Relaxed structures from a DFT study of an Al vacancy near the interface of Si3N4 on the polar faces of Al0.25Ga0.75N

They can include metastable forms and reference structures, such as a clean host or a free molecule. Learned potentials proposed many of the starting structures, and made any amorphous part.

A periodic cell (Al19Ga55H21N146Si50, charge +2, net moment 1 μB), relaxed in r2SCAN:
291
Lattice="11.4786 0 0 -0.4415 11.4701 0 -0.3003 -0.2072 23.7841" pbc="T T T"
H 7.336 10.28 0.01
N 10.015 1.107 0.308
N 0.043 6.668 0.53
N 9.18 4.409 0.674
N 7 2.001 0.809
N 3.825 2.732 0.827
N 0.791 3.662 0.828
N 6.094 5.041 0.764
N 2.144 8.919 0.806
N 10.561 9.689 0.79
N 4.281 11.083 0.765
N 8.296 7.367 0.91
N 5.249 8.052 0.906
N 1.487 0.493 0.953
N 3.126 5.821 0.966
N 7.472 10.403 1.004
Ga 8.812 2.467 1.178
N 0.707 1.25 1.324
Ga 10.124 7.833 1.31
Al 9.247 11.001 1.277
Ga 6.596 0.285 1.401
Ga 5.726 3.226 1.399
Ga 2.538 4.119 1.447
Ga 10.956 4.857 1.401
Ga 7.849 5.559 1.441
Ga 1.789 7.028 1.358
Ga 3.634 0.992 1.526
Al 4.781 6.279 1.458
Ga 6.992 8.626 1.546
Ga 3.922 9.324 1.498
Al 0.786 9.982 1.454
N 8.876 2.493 3.226
N 9.273 10.976 3.209
N 10.984 4.824 3.325
N 10.119 7.847 3.275
N 0.876 10.142 3.294
N 6.524 0.21 3.353
N 3.44 0.961 3.392
N 5.679 3.318 3.359
N 2.569 4.044 3.406
N 7.841 5.542 3.365
N 4.838 6.333 3.377
N 1.738 7.14 3.359
N 3.905 9.329 3.416
N 6.966 8.624 3.452
Ga 10.221 1.265 3.942
Ga 7.046 2.01 3.913
Ga 9.218 4.275 3.947
Al 3.046 5.839 3.916
Ga 10.536 9.654 3.929
Ga 1.616 0.521 4.021
Ga 3.917 2.789 4.01
Ga 0.81 3.49 3.988
Al 6.103 5.061 3.979
Ga -0.021 6.603 3.992
Ga 8.343 7.34 3.975
Al 5.234 8.081 4.02
Al 2.153 8.872 4.005
Ga 7.476 10.452 3.962
Ga 4.356 11.135 4.051
N 3.006 5.845 5.843
N 1.709 0.459 5.946
N 10.127 1.229 5.899
N 7.008 1.957 5.886
N 3.909 2.748 5.936
N 0.787 3.538 5.939
N 9.262 4.297 5.897
N 6.116 5.043 5.861
N -0.02 6.558 5.939
N 8.348 7.36 5.907
N 5.2 8.134 5.894
N 2.17 8.859 5.894
N 10.554 9.652 5.869
N 7.44 10.46 5.91
N 4.379 11.134 5.984
Al 6.567 0.216 6.529
Ga 8.778 2.498 6.51
Ga 5.692 3.258 6.534
Ga 2.584 4.056 6.534
Al 10.987 4.803 6.525
Ga 7.886 5.556 6.497
Ga 4.783 6.32 6.519
Al 1.73 7.093 6.495
Ga 10.123 7.871 6.531
Ga 6.99 8.645 6.501
Al 3.904 9.365 6.532
Ga 9.226 10.918 6.542
Ga 3.478 0.968 6.591
Ga 0.392 1.744 6.605
Ga 0.838 10.133 6.576
N 6.546 0.211 8.43
N 11 4.788 8.419
N 7.835 5.55 8.431
N 1.736 7.092 8.384
N 6.953 8.623 8.443
N 3.928 9.327 8.416
N 3.434 0.997 8.541
N 8.769 2.496 8.452
N 5.641 3.278 8.492
N 2.621 4.002 8.493
N 4.833 6.311 8.478
N 10.115 7.909 8.469
N 0.854 10.186 8.535
N 9.224 10.911 8.489
N 0.427 1.698 8.557
Ga 9.206 4.307 9.027
Al 6.116 5.029 9.048
Ga -0.033 6.601 9.028
Ga 8.323 7.357 9.011
Al 5.231 8.087 9.028
Ga 10.092 1.229 9.121
Ga 6.993 1.992 9.09
Al 3.911 2.752 9.108
Ga 0.847 3.518 9.141
Ga 3.029 5.811 9.094
Ga 2.163 8.851 9.121
Ga 7.439 10.403 9.08
Ga 4.323 11.127 9.072
Al 1.728 0.448 9.187
Ga 10.564 9.688 9.196
N 9.197 4.306 10.95
N 6.133 4.996 10.947
N 8.347 7.376 10.92
N 5.212 8.077 10.917
N 3.912 2.754 11.015
N -0.014 6.637 10.95
N 7.438 10.403 11.04
N 4.27 11.039 11.01
N 1.693 0.447 11.11
N 10.073 1.289 11.062
N 7.044 1.972 11.063
N 0.824 3.492 11.145
N 2.97 5.826 11.056
N 2.183 8.794 11.085
N 10.562 9.748 11.21
Ga 10.963 4.865 11.527
Ga 6.475 0.156 11.584
Al 8.79 2.573 11.58
Ga 5.685 3.224 11.62
Ga 7.869 5.617 11.576
Ga 4.793 6.267 11.552
Ga 10.098 7.896 11.6
Ga 6.987 8.591 11.557
Al 3.931 9.258 11.608
Ga 3.484 0.949 11.718
Al 0.354 1.7 11.663
Ga 2.613 4.035 11.75
Al 1.668 7.062 11.678
Ga 9.135 11.017 11.76
Ga 0.942 10.105 11.868
H 0.23 1.533 13.244
H 3.732 1.122 13.294
N 6.108 -0.006 13.416
N 8.928 2.942 13.386
N 6.969 8.278 13.446
N 10.772 5.2 13.45
N 8.054 5.768 13.497
N 4.986 6.104 13.463
N 9.985 7.812 13.493
N 1.399 7.115 13.558
N 4.049 8.684 13.557
N 2.993 4.238 13.701
N 9.033 -0.014 13.799
N 5.592 3.135 13.75
N 1.559 9.806 13.812
H 6.575 3.372 13.94
H -0.043 4.53 13.867
Si 9.128 4.563 13.937
Si 8.386 7.413 14.005
Si 5.48 7.627 14.046
H 4.25 9.619 13.951
Si -0.228 6.833 14.118
Si 4.625 4.649 14.248
H 0.445 2.671 14.29
Si 2.377 8.33 14.322
Si 5.64 1.327 14.437
H 9.336 10.965 14.352
Si 6.972 11.163 14.48
Si 8.845 1.711 14.558
N 0.534 3.412 15.001
N 7.272 1.368 15.147
Si 0.887 10.596 15.101
Si 2.123 3.948 15.172
N 1.527 0.804 15.357
N 10.665 10.652 15.522
N 9.179 4.321 15.606
N 3.318 2.791 15.729
N 8.453 7.856 15.709
N 4.656 0.499 15.752
N 10.097 1.841 15.76
N 5.677 7.651 15.755
N 6.579 10.171 15.787
N -0.396 6.792 15.867
Si 10.594 3.465 16.033
N 4.733 4.841 15.968
N 2.8 8.041 16.01
Si -0.106 0.808 16.127
Si 3.022 1.176 16.113
H 9.017 5.117 16.21
N 1.946 5.288 16.262
Si 7.026 8.582 16.297
Si 9.791 7.586 16.748
N 1.275 10.025 16.74
Si 4.366 7.942 16.751
Si 5.265 10.874 16.773
H 6.429 2.07 16.934
Si 4.561 3.364 16.865
Si 0.476 5.768 17.017
Si 3.445 5.416 17.067
Si -0.376 10.199 17.145
N 4.229 9.594 17.371
N 11.068 4.216 17.467
Si 2.495 9.171 17.45
N 5.695 2.365 17.586
H 6.794 6.053 17.702
N 2.591 1.37 17.765
N 10.291 8.916 17.784
N -0.141 0.321 17.852
N 9.385 6.437 17.942
N 6.838 0.123 18.028
N 3.481 4.004 18.043
N 4.059 6.714 17.959
N 7.066 8.761 18.007
H 1.93 0.676 18.096
N 0.589 6.755 18.447
H 8.732 2.143 18.471
Si 7.914 5.998 18.654
Si 7.357 10.356 18.729
Si 2.654 2.734 18.799
Si 10.043 3.889 18.905
Si 5.912 1.271 19.022
N 9.627 2.208 18.952
N 8.338 4.43 19.193
Si 10.55 6.516 19.23
N 2.1 8.853 19.182
Si 10.343 0.688 19.261
N 8.966 10.669 19.33
Si 10.095 9.299 19.485
Si 6.484 8.122 19.572
Si 4.26 6.285 19.687
N 4.964 -0.059 19.815
N 1.284 3.029 19.824
Si 1.594 7.272 19.793
N 10.91 4.98 19.928
N 3.798 2.311 19.978
N 5.408 4.905 20.017
N 2.553 5.86 20.116
N 7.486 6.867 20.111
N 4.875 7.925 20.133
N 6.386 2.479 20.238
N 9.888 7.779 20.171
N 6.612 9.752 20.162
N 2.121 0.329 20.346
Si 7.102 4.049 20.297
N -0.045 9.895 20.441
Si 1.695 10.071 20.414
Si 1.101 4.654 20.468
Si 3.75 0.747 20.64
Si 4.883 3.375 20.616
Si 4.762 9.729 20.651
Si 1.096 1.599 20.905
H -0.408 10.719 20.94
N 10.961 0.938 20.974
Si 8.686 7.392 21.328
N 0.701 7.373 21.411
H 0.151 8.232 21.367
N 3.109 9.882 21.526
Si 7.238 10.117 21.748
N 8.297 0.321 21.856
N 7.337 4.331 22.035
H 7.474 0.9 22.051
N 0.762 4.818 22.169
N 9.539 6.045 22.22
N 8.204 8.782 22.173
N 4.042 0.944 22.329
Si 9.739 1.265 22.329
N 4.493 3.652 22.273
N 5.507 10.142 22.261
N 1.639 2.259 22.418
N 10.088 3.043 22.365
H 5.45 6.151 22.393
Si -0.164 6.238 22.492
Si 8.957 4.41 22.68
Si 5.757 4.762 22.791
Si 4.033 10.83 22.781
Si 3.397 2.423 22.879
Si 0.346 3.344 22.933
H 1.913 8.667 23.568
H 10.183 9.434 23.55
H 7.932 7.309 23.683
H 4.984 7.901 23.669

A periodic cell (Al19Ga55H21N146Si50, charge +2, net moment 1 μB), relaxed in r2SCAN:
291
Lattice="11.4786 0 0 -0.4415 11.4701 0 -0.3003 -0.2072 23.7841" pbc="T T T"
H 7.351 10.329 0.009
N 9.989 1.159 0.321
N 0.046 6.699 0.517
N 9.173 4.428 0.67
N 6.973 2.01 0.815
N 0.771 3.698 0.846
N 6.09 5.028 0.772
N 2.167 8.911 0.821
N 10.675 9.801 0.815
N 4.316 11.08 0.768
N 3.767 2.659 0.854
N 8.345 7.398 0.913
N 5.28 8.045 0.895
N 3.13 5.826 0.978
N 7.495 10.43 1.004
Ga 8.771 2.491 1.136
Ga 1.798 7.057 1.335
Ga 10.181 7.934 1.286
Al 9.276 11.041 1.251
Ga 6.547 0.289 1.378
Ga 3.207 0.796 1.395
Ga 5.647 3.182 1.386
Ga 2.554 4.11 1.41
Ga 10.94 4.919 1.371
Ga 7.846 5.586 1.425
Al 4.794 6.283 1.44
Al 0.964 10.252 1.414
Ga 7.015 8.648 1.516
Ga 3.95 9.331 1.472
N 0.562 1.647 1.951
N 0.478 1.747 3.114
N 8.812 2.543 3.219
N 9.26 10.967 3.206
N 6.552 0.218 3.347
N 10.953 4.892 3.31
N 10.121 7.895 3.264
N 0.898 10.114 3.313
N 3.504 0.963 3.368
N 5.653 3.34 3.354
N 2.597 4.076 3.39
N 7.839 5.566 3.358
N 4.852 6.351 3.368
N 1.743 7.128 3.354
N 6.968 8.625 3.433
N 3.92 9.33 3.407
Ga 6.983 2.036 3.895
Ga 9.198 4.309 3.947
Al 3.079 5.863 3.892
Ga 10.56 9.678 3.923
Ga 7.454 10.428 3.948
Ga 9.878 1.204 3.997
Ga 3.911 2.768 3.983
Ga 0.863 3.801 4.031
Al 6.102 5.074 3.965
Ga -0.032 6.675 3.982
Ga 8.35 7.36 3.956
Al 5.243 8.09 4.006
Al 2.178 8.84 3.985
Ga 4.394 11.143 4.011
Ga 1.907 0.285 4.093
N 3.009 5.853 5.832
N 10.117 1.242 5.881
N 7.003 1.968 5.88
N 3.903 2.756 5.927
N 0.782 3.56 5.917
N 9.26 4.312 5.897
N 6.117 5.054 5.853
N -0.02 6.573 5.933
N 8.352 7.373 5.897
N 5.206 8.142 5.886
N 2.175 8.866 5.887
N 10.558 9.667 5.871
N 7.444 10.468 5.904
N 1.712 0.465 5.953
N 4.383 11.142 5.969
Al 6.566 0.223 6.522
Ga 8.757 2.527 6.52
Ga 5.687 3.272 6.527
Ga 2.604 4.069 6.538
Al 10.974 4.828 6.534
Ga 7.879 5.575 6.493
Ga 4.787 6.331 6.512
Al 1.736 7.101 6.489
Ga 10.12 7.884 6.531
Ga 6.991 8.652 6.499
Al 3.911 9.375 6.522
Ga 3.503 0.982 6.602
Ga 0.393 1.758 6.572
Ga 0.837 10.12 6.592
Ga 9.224 10.909 6.552
N 6.547 0.218 8.425
N 11.001 4.795 8.418
N 7.834 5.559 8.427
N 1.737 7.098 8.379
N 6.954 8.63 8.44
N 3.93 9.333 8.409
N 3.436 1.004 8.542
N 0.426 1.707 8.522
N 8.767 2.504 8.45
N 5.64 3.286 8.486
N 2.619 4.008 8.489
N 4.833 6.317 8.473
N 10.116 7.918 8.468
N 0.856 10.19 8.538
N 9.224 10.92 8.49
Ga 9.204 4.318 9.03
Al 6.116 5.036 9.048
Ga -0.031 6.611 9.03
Ga 8.322 7.364 9.014
Al 5.231 8.093 9.027
Ga 10.093 1.238 9.117
Ga 6.988 1.998 9.09
Al 3.912 2.76 9.112
Ga 0.847 3.524 9.14
Ga 3.03 5.819 9.095
Ga 2.169 8.855 9.123
Ga 7.436 10.41 9.083
Ga 4.326 11.13 9.074
Al 1.727 0.455 9.18
Ga 10.563 9.693 9.204
N 9.197 4.31 10.947
N 6.133 4.999 10.944
N -0.014 6.64 10.948
N 8.347 7.38 10.919
N 5.212 8.081 10.914
N 3.912 2.759 11.013
N 7.438 10.408 11.04
N 4.269 11.043 11.008
N 1.689 0.452 11.097
N 10.075 1.293 11.055
N 7.044 1.977 11.06
N 0.823 3.493 11.137
N 2.969 5.829 11.053
N 2.184 8.798 11.084
N 10.561 9.752 11.21
Ga 10.964 4.868 11.529
Ga 6.473 0.161 11.587
Al 8.79 2.577 11.578
Ga 5.683 3.227 11.626
Ga 7.867 5.621 11.579
Ga 4.792 6.269 11.554
Ga 10.098 7.899 11.604
Ga 6.986 8.594 11.56
Al 3.932 9.261 11.612
Ga 3.479 0.954 11.717
Al 0.354 1.702 11.663
Al 1.668 7.066 11.68
Ga 2.613 4.04 11.761
Ga 9.134 11.021 11.764
Ga 0.944 10.11 11.871
H 0.231 1.521 13.241
H 3.7 1.114 13.29
N 6.109 0 13.418
N 8.931 2.94 13.383
N 10.774 5.199 13.448
N 6.969 8.276 13.445
N 8.056 5.766 13.496
N 4.987 6.102 13.461
N 9.985 7.812 13.493
N 1.397 7.119 13.556
N 4.05 8.684 13.556
N 2.988 4.228 13.698
N 9.035 -0.016 13.795
N 5.59 3.132 13.752
N 1.56 9.809 13.81
H 6.571 3.375 13.946
H -0.041 4.529 13.869
Si 9.13 4.561 13.937
Si 8.386 7.412 14.007
Si 5.479 7.623 14.047
H 4.251 9.617 13.955
Si -0.228 6.833 14.12
Si 4.612 4.647 14.245
H 0.444 2.666 14.292
Si 2.377 8.33 14.323
Si 5.65 1.329 14.448
H 9.338 10.963 14.351
Si 6.974 11.161 14.481
Si 8.85 1.71 14.558
N 0.532 3.41 14.998
Si 0.886 10.594 15.102
N 7.279 1.366 15.15
Si 2.123 3.945 15.166
N 1.527 0.802 15.361
N 10.664 10.649 15.521
N 9.18 4.317 15.605
N 3.311 2.789 15.749
N 8.453 7.851 15.709
N 4.659 0.5 15.754
N 10.1 1.837 15.758
N 5.676 7.647 15.754
N 6.579 10.168 15.785
N -0.398 6.786 15.866
Si 10.595 3.461 16.034
N 4.728 4.835 15.966
N 2.8 8.037 16.009
Si -0.107 0.803 16.133
Si 3.022 1.169 16.119
H 9.015 5.109 16.212
N 1.943 5.283 16.259
Si 7.026 8.578 16.298
N 1.274 10.019 16.737
Si 9.79 7.579 16.75
Si 4.364 7.936 16.752
Si 5.268 10.87 16.779
H 6.439 2.072 16.946
Si 4.566 3.363 16.872
Si 0.475 5.761 17.017
Si 3.439 5.411 17.067
Si -0.378 10.192 17.145
N 4.228 9.589 17.367
N 11.068 4.209 17.468
Si 2.494 9.167 17.452
N 5.699 2.364 17.592
H 6.795 6.039 17.699
N 2.589 1.36 17.77
N 10.29 8.909 17.783
N -0.141 0.315 17.854
N 9.385 6.426 17.941
N 6.836 0.118 18.031
N 3.478 3.998 18.045
N 4.057 6.707 17.959
N 7.064 8.754 18.004
H 1.918 0.672 18.096
N 0.589 6.749 18.443
H 8.724 2.137 18.49
Si 7.915 5.987 18.654
Si 7.356 10.35 18.73
Si 2.656 2.724 18.808
N 9.628 2.201 18.95
Si 10.042 3.881 18.909
Si 5.904 1.264 19.031
N 8.336 4.42 19.197
Si 10.552 6.507 19.231
N 2.098 8.846 19.18
Si 10.341 0.682 19.268
N 8.966 10.662 19.329
Si 10.095 9.292 19.486
Si 6.483 8.113 19.571
Si 4.259 6.274 19.692
N 4.962 -0.073 19.813
N 1.292 3.019 19.837
Si 1.595 7.263 19.789
N 10.914 4.971 19.929
N 3.813 2.292 19.969
N 5.399 4.888 20.025
N 2.551 5.85 20.116
N 7.485 6.857 20.107
N 4.875 7.914 20.132
N 6.389 2.468 20.248
N 9.885 7.771 20.167
N 6.615 9.739 20.16
N 2.118 0.321 20.349
Si 7.096 4.04 20.3
N -0.045 9.886 20.443
Si 1.698 10.062 20.42
Si 1.102 4.643 20.48
Si 3.75 0.73 20.646
Si 4.881 3.355 20.638
Si 4.761 9.721 20.655
Si 1.091 1.585 20.918
H -0.409 10.709 20.944
N 10.955 0.931 20.978
Si 8.685 7.383 21.326
N 0.7 7.362 21.398
H 0.155 8.225 21.361
N 3.113 9.873 21.526
Si 7.239 10.102 21.748
N 8.303 0.303 21.86
N 7.33 4.326 22.037
H 7.483 0.868 22.105
N 0.759 4.806 22.182
N 9.54 6.038 22.211
N 8.202 8.766 22.174
N 4.043 0.93 22.327
Si 9.735 1.264 22.346
N 4.483 3.628 22.294
N 5.512 10.132 22.254
N 1.619 2.24 22.436
N 10.082 3.046 22.363
H 5.434 6.13 22.395
Si -0.163 6.236 22.486
Si 8.953 4.412 22.673
Si 5.747 4.745 22.802
Si 4.043 10.82 22.8
Si 3.382 2.387 22.912
Si 0.331 3.327 22.946
H 1.941 8.684 23.582
H 10.334 9.563 23.573
H 7.974 7.339 23.684
H 5.007 7.898 23.658

A periodic cell (Al19Ga55H21N146Si50, charge +2, net moment 1 μB), relaxed in r2SCAN:
291
Lattice="11.4786 0 0 -0.4415 11.4701 0 -0.3003 -0.2072 23.7841" pbc="T T T"
H 7.24 10.393 0.021
N 10.711 0.665 0.05
N 0.524 0.968 0.144
N 0.034 6.622 0.549
N 9.148 4.454 0.712
N 6.937 2.021 0.798
N 3.777 2.73 0.811
N 6.062 5.042 0.771
N 4.22 11.12 0.772
N 1.339 0.358 0.937
N 0.774 3.622 0.875
N 8.263 7.393 0.919
N 5.228 8.083 0.911
N 2.092 8.929 0.856
N 10.541 9.529 0.854
N 3.103 5.834 0.972
N 7.467 10.481 1.003
Al 9.299 10.862 1.288
Ga 6.5 0.308 1.435
Ga 3.246 0.957 1.381
Ga 8.495 2.77 1.412
Ga 5.596 3.226 1.407
Ga 2.511 4.128 1.447
Ga 10.974 4.844 1.419
Ga 1.769 7.044 1.379
Ga 10.113 7.746 1.359
Ga 7.787 5.628 1.455
Al 4.753 6.303 1.46
Ga 6.97 8.675 1.539
Ga 3.875 9.353 1.496
Al 0.731 10.043 1.508
N 9.261 10.974 3.204
N 3.36 0.954 3.321
N 8.816 2.516 3.291
N 10.951 4.821 3.342
N 10.083 7.814 3.317
N 6.482 0.222 3.371
N 5.631 3.315 3.363
N 2.534 4.043 3.41
N 7.8 5.546 3.376
N 4.811 6.34 3.381
N 1.711 7.123 3.381
N 6.941 8.642 3.447
N 3.872 9.33 3.419
N 0.837 10.095 3.363
Ga 10.248 1.271 3.929
Al 3.019 5.829 3.925
Ga 1.584 0.481 3.997
Ga 6.969 2.008 3.969
Ga 3.856 2.751 3.983
Ga 0.775 3.477 3.982
Ga 9.196 4.318 3.994
Al 6.06 5.06 3.988
Ga -0.04 6.592 4.021
Ga 8.303 7.348 3.994
Al 5.205 8.093 4.018
Al 2.127 8.853 4.024
Ga 10.512 9.628 3.956
Ga 7.447 10.468 3.965
Ga 4.281 11.154 4.018
N 1.673 0.455 5.936
N 10.095 1.23 5.89
N 6.974 1.959 5.914
N 3.877 2.736 5.923
N 0.76 3.532 5.939
N 9.235 4.303 5.925
N 6.088 5.039 5.868
N 2.984 5.839 5.853
N 8.315 7.358 5.923
N 5.178 8.135 5.895
N 2.149 8.849 5.914
N 10.517 9.644 5.892
N 7.412 10.465 5.911
N -0.042 6.552 5.964
N 4.342 11.138 5.967
Al 6.528 0.211 6.531
Ga 8.754 2.494 6.519
Ga 5.648 3.259 6.543
Ga 2.56 4.047 6.53
Al 10.97 4.798 6.543
Ga 7.851 5.558 6.516
Ga 4.758 6.323 6.524
Al 1.711 7.087 6.509
Ga 10.095 7.864 6.547
Ga 6.963 8.649 6.509
Al 3.88 9.368 6.531
Ga 9.198 10.921 6.546
Ga 3.441 0.962 6.588
Ga 0.366 1.738 6.603
Ga 0.813 10.129 6.576
N 6.524 0.208 8.432
N 10.985 4.782 8.434
N 7.815 5.548 8.445
N 1.721 7.086 8.397
N 6.937 8.623 8.45
N 3.914 9.327 8.417
N 3.412 0.993 8.542
N 8.75 2.494 8.458
N 5.618 3.277 8.498
N 2.604 3.997 8.494
N 4.817 6.311 8.485
N 10.097 7.903 8.483
N 0.837 10.182 8.538
N 9.205 10.912 8.494
N 0.409 1.694 8.558
Ga 9.189 4.305 9.036
Ga -0.047 6.597 9.038
Ga 8.305 7.356 9.022
Al 5.215 8.087 9.033
Ga 10.076 1.228 9.125
Ga 6.973 1.989 9.09
Al 3.891 2.747 9.112
Ga 0.833 3.512 9.146
Al 6.097 5.027 9.057
Ga 3.015 5.805 9.098
Ga 2.149 8.848 9.122
Ga 7.421 10.403 9.084
Ga 4.302 11.126 9.077
Al 1.709 0.443 9.188
Ga 10.547 9.685 9.198
N 8.338 7.374 10.93
N 5.207 8.078 10.922
N 3.901 2.749 11.018
N 9.188 4.305 10.957
N 6.124 4.993 10.954
N -0.021 6.634 10.959
N 7.43 10.403 11.043
N 4.261 11.038 11.016
N 1.682 0.443 11.113
N 10.064 1.288 11.066
N 7.035 1.97 11.062
N 2.965 5.822 11.061
N 2.178 8.79 11.087
N 0.817 3.489 11.151
N 10.553 9.745 11.213
Ga 10.957 4.862 11.531
Ga 6.467 0.154 11.586
Al 8.781 2.572 11.581
Ga 5.675 3.219 11.62
Ga 7.86 5.615 11.587
Ga 4.787 6.268 11.556
Ga 10.093 7.893 11.606
Ga 6.982 8.591 11.564
Al 3.925 9.257 11.613
Ga 3.472 0.945 11.725
Al 0.345 1.698 11.668
Al 1.664 7.059 11.681
Ga 2.608 4.033 11.753
Ga 9.129 11.014 11.76
Ga 0.937 10.1 11.867
H 0.219 1.534 13.249
H 3.718 1.115 13.296
N 6.119 -0.003 13.421
N 8.927 2.942 13.386
N 10.775 5.197 13.457
N 8.057 5.768 13.508
N 4.996 6.11 13.465
N 9.993 7.809 13.5
N 6.98 8.283 13.454
N 1.409 7.106 13.564
N 4.06 8.681 13.563
N 3.006 4.243 13.702
N 9.042 -0.019 13.797
N 5.603 3.133 13.751
N 1.578 9.795 13.807
H 6.589 3.371 13.926
H -0.036 4.528 13.867
Si 9.132 4.56 13.942
Si 8.395 7.414 14.015
H 4.254 9.618 13.956
Si -0.22 6.83 14.124
Si 5.493 7.63 14.053
Si 4.64 4.653 14.246
H 0.466 2.677 14.287
Si 2.391 8.32 14.326
H 9.348 10.959 14.344
Si 5.662 1.33 14.444
Si 6.984 11.159 14.482
Si 8.859 1.707 14.554
N 0.555 3.413 15.005
Si 0.916 10.589 15.094
N 7.291 1.365 15.152
Si 2.143 3.953 15.178
N 1.557 0.799 15.34
N 10.691 10.646 15.504
N 9.19 4.315 15.611
N 10.12 1.839 15.745
N 3.344 2.796 15.724
N 8.469 7.856 15.721
N 4.679 0.503 15.755
N 5.695 7.654 15.762
N 6.596 10.172 15.794
N -0.379 6.793 15.875
Si 10.611 3.464 16.03
N 4.756 4.85 15.962
N 2.818 8.035 16.017
Si -0.078 0.806 16.095
Si 3.047 1.179 16.102
H 9.033 5.114 16.212
N 1.966 5.288 16.272
Si 7.043 8.585 16.309
N 1.296 10.022 16.738
Si 9.81 7.587 16.758
Si 4.384 7.946 16.758
Si 5.285 10.876 16.779
H 6.462 2.073 16.93
Si 4.594 3.372 16.856
Si 0.495 5.769 17.025
Si 3.472 5.423 17.067
Si -0.357 10.198 17.13
N 4.244 9.597 17.374
N 11.082 4.221 17.462
Si 2.511 9.168 17.457
N 5.729 2.373 17.581
H 6.814 6.061 17.705
N -0.11 0.328 17.817
N 2.617 1.375 17.751
N 10.312 8.922 17.79
N 6.863 0.127 18.032
N 3.523 4.013 18.038
N 9.405 6.442 17.955
N 4.082 6.719 17.968
N 7.085 8.771 18.021
H 1.959 0.682 18.088
H 8.755 2.151 18.401
N 0.607 6.749 18.461
Si 7.931 6.003 18.66
Si 7.384 10.366 18.74
Si 2.697 2.742 18.779
N 9.631 2.212 18.914
Si 10.056 3.896 18.892
Si 5.931 1.279 19.019
Si 10.377 0.704 19.2
N 8.356 4.435 19.197
Si 10.569 6.512 19.246
N 2.118 8.847 19.191
N 8.998 10.687 19.327
Si 10.123 9.304 19.495
Si 6.515 8.133 19.589
Si 4.286 6.291 19.696
N 5.003 -0.066 19.818
N 1.325 3.045 19.784
Si 1.613 7.265 19.81
N 3.851 2.302 19.948
N 10.924 4.966 19.935
N 5.439 4.906 20.017
N 2.58 5.86 20.134
N 7.506 6.867 20.119
N 4.906 7.936 20.144
N 6.424 2.474 20.245
N 9.907 7.781 20.187
N 6.66 9.764 20.19
N 2.164 0.331 20.33
Si 7.124 4.051 20.301
Si 1.727 10.073 20.419
Si 1.12 4.644 20.484
N -0.015 9.898 20.452
Si 3.792 0.745 20.638
Si 4.913 3.374 20.614
Si 4.792 9.739 20.669
N 11.021 0.979 20.873
Si 1.162 1.627 20.861
H -0.369 10.735 20.93
Si 8.704 7.373 21.341
N 0.71 7.346 21.43
H 0.164 8.208 21.396
N 3.139 9.892 21.531
Si 7.269 10.094 21.793
H 7.578 0.927 21.942
N 8.381 0.294 22
N 7.347 4.317 22.046
Si 9.869 1.21 22.218
N 0.745 4.776 22.183
N 9.546 6.007 22.23
N 8.218 8.75 22.205
N 4.085 0.961 22.318
N 1.721 2.324 22.345
N 4.518 3.663 22.265
N 5.533 10.155 22.284
H 5.487 6.161 22.396
N 10.08 2.959 22.471
Si -0.158 6.204 22.514
Si 8.955 4.375 22.699
Si 5.765 4.767 22.794
Si 4.042 10.845 22.8
Si 3.419 2.438 22.863
Si 0.39 3.291 22.986
H 1.84 8.7 23.616
H 10.197 9.312 23.613
H 7.927 7.354 23.691
H 4.957 7.926 23.674
